Task: estimate the r2SCAN + spin-orbit coupling result for electrons in AgNO2 in Imm2 (remark: The undoped crystal's own electrons and holes change the coefficient by 10 μV/K or more up to 10¹⁸ per cm³ at 900 K, and the second set's often at heavier doping and lower temperature too. Those values hang on the gap, and on giving electrons and holes the same relaxation time. r2SCAN usually makes a gap too narrow. HSE06 gives these bands a gap of 2.65 eV).
Answer: highest power factor normalised by the relaxation time at 300 K 15 ×10¹⁰ W/(m K² s), highest power factor normalised by the relaxation time at 600 K 32 ×10¹⁰ W/(m K² s) and highest power factor normalised by the relaxation time at 900 K 44 ×10¹⁰ W/(m K² s)